First-principles data

fragmentation of gaseous NbOCl3⁺ to NbOCl2⁺ and a neutral Cl atom
functional: ωB97M-V//ωB97X-D3(BJ)
remark: not checked against measurements
reaction energy for dissociation at 0 K: 1.49 eV

gas-phase dissociation GeH2(iPr)⁺ → GeH2 + iPr⁺
functional: ωB97M-V//ωB97X-D3(BJ)
remark: not checked against measurements
reaction energy for dissociation at 0 K: 2.01 eV